Computed values

Within PET-MAD-S 1.6 (machine-learned potential), Tl<sub>5</sub>BiTe<sub>4</sub> (space group C2/m, no. 12) (remark: without LO-TO splitting) is found to have a highest Γ-point phonon frequency of 104 cm^-1.

Ta3NbW3 (space group Amm2) was studied in r²SCAN, where its Nb–neighbour distance averaged over the 14 closest atoms equals 3.005 Å.

A neutral S vacancy (next to 1 Ti and 2 Zr) in a sheet of ordered Zr<sub>0.75</sub>Ti<sub>0.25</sub>S<sub>2</sub> (36-atom simulation cell) was studied in GGA-PBEsol (remark: doubtful), where its vacuum work function equals 5.3 eV.

Within GGA-PBEsol, an As substitutional on O in rhombohedral BiFeO<sub>3</sub> (site fraction 1/18) is found to have a total spin magnetic moment of the cell of 1 μB and a maximum local spin moment of 3.525 μB.

epsilon-Fe<sub>5</sub>Al<sub>8</sub> was studied in GGA-PBEsol, where its ΔH<sub>f</sub> equals -0.3 eV/atom.

Within r²SCAN, the Ta<sub>2</sub>MoGa (110) surface (space group P4/mmm, no. 123) (t<sub>film</sub> = 7.0 Å) is found to have a specific surface energy of 2.2 J m-2.

Within r²SCAN, neutral interstitial Ca in CaTi<sub>2</sub>Ir<sub>3</sub> (space group P4/mmm, no. 123) (pure-element reservoirs, 54-atom supercell) (remark: doubtful) is found to have a formation energy E<sub>f</sub> of 5.7 eV.

Within DFT-LDA, the (11-20) surface of SrAuP (space group P63/mmc) (8.6 Å film) is found to have a CBM depth below vacuum of 3.5 eV.

A Si substitutional on Ge in IrGe<sub>2</sub> (space group Fm-3m, no. 225) (site fraction 1/16) was studied in r²SCAN+SOC, where its substitutional energy equals -0.4 eV.

the Mg<sub>2</sub>Rh<sub>6</sub>C (111) surface (space group Fm-3m, no. 225) (t<sub>film</sub> = 9.0 Å) was studied in r²SCAN, where its average nearest-neighbour interatomic distance equals 2.170 Å, its vertical distance between the film's topmost and bottommost nuclei equals 6.930 Å and its minimum interatomic distance equals 1.984 Å.

Within HSEsol, a (100)-cut slab of Cu<sub>8</sub>Al (~8 Å thick ({110} of the parent cubic lattice), outermost Cu replaced by Co) is found to have a computed band-gap energy of 0.0 eV.

A Ti substitutional on W in Nb<sub>3</sub>WMo<sub>4</sub> (space group P4/mmm, no. 123) (site fraction 1/4) was studied in HSE, where its N(E) within ~0.4 eV of E<sub>F</sub> equals 0.536 states/eV per atom.